anatase TiO2 (I41/amd) with Si on 6.25% of the Ti sites (1.8×10²¹ cm⁻³), periodic array of neutral dopants, at the undoped r2SCAN lattice, no spin-orbit coupling
functional: HSE06 on r2SCAN geometries
remark: not checked against measurements
shift of the valence band edge on doping (aligned at the host's cores): 0.066 eV
spectral weight kept by the valence band edge: 96 %
share of the valence band edge on Si: 0.0 %
shift of the conduction band edge on doping (aligned at the host's cores): 0.083 eV
spectral weight kept by the conduction band edge: 93 %
share of the conduction band edge on Si: 0.1 %

InSb (F-43m) with O on 3.12% of the Sb sites (4.5×10²⁰ cm⁻³), periodic array of neutral dopants, at the undoped r2SCAN+rVV10 lattice, no spin-orbit coupling
functional: LAK on r2SCAN geometries
remark: not checked against measurements; its carriers are neither clearly free nor bound
shift of the valence band edge on doping (aligned at the host's cores): -0.068 eV
spectral weight kept by the valence band edge: 88 %
share of the valence band edge on O: 0.9 %